Simulation summary

Ti2Co2Al(100) slab (No. 127), 6.8 Å slab
functional: DFT (r2SCAN)
WF: 3.9 eV

TaPd(110) slab (No. 123), 7.9 Å slab
functional: r²SCAN+SOC
WF: 4.3 eV

W2Fe3Si(10-10) slab (No. 194), 4.1 Å slab
functional: hybrid DFT (HSE06)
remark: doubtful
WF: 4.6 eV

Sc2Ti2CBi2, (001) film, about 15 Å thick (on the ordered crystal's own axes)
functional: DFT-PBEsol
WF: 3.2 eV

Au6Ag5Sn(010) slab (No. 12), 4.4 Å slab
functional: hybrid DFT (HSE06)
WF: 4.4 eV

BaGa(100) slab (No. 139), 14.6 Å slab
functional: DFT (r2SCAN)
WF: 3.1 eV

MgLa2 (P4/mmm), (110) surface, 7.9 Å film
functional: DFT-PBEsol
WF: 3.2 eV

neptunium monoselenide(110) slab (No. 225), 6.0 Å slab
functional: hybrid DFT (HSE06)
WF: 2.8 eV

Y2ZnIn(110) slab (No. 225), 5.1 Å slab
functional: hybrid DFT (HSE06)
WF: 3.6 eV

HfIr2In(100) slab (No. 139), 8.6 Å slab
functional: rev-vdW-DF2
WF: 4.5 eV

Ga7Al3 (C2/m), (110) surface, 7.7 Å film
functional: DFT-PBEsol
WF: 4.4 eV

La3Al2Sn2(010) slab (No. 71), 11.4 Å slab
functional: DFT-PBEsol
WF: 3.4 eV

Mg8Bi(001) slab (No. 139), 8.9 Å slab
functional: MS-PBEl
WF: 3.7 eV

lacunar spinel V4GaS8(001) slab (No. 216), 14.3 Å slab
functional: DFT-PBEsol
WF: 5.2 eV

PtAu(101) slab (No. 129), 10.6 Å slab
functional: WC
WF: 5.3 eV

Y6Au5Sn(010) slab (No. 65), 15.2 Å slab
functional: hybrid DFT (HSE06)
WF: 3.4 eV